- MnTiPb₂O₆ [No. 123]: PBE net moment 0.30 μB per atom
- VTi₆SiC₄ [No. 187], (101̄0) plane strained biaxially by +3%: WC (remark: doubtful: the run may have ended in a false, metastable or unconverged electronic or spin state) net moment 0.00 μB per atom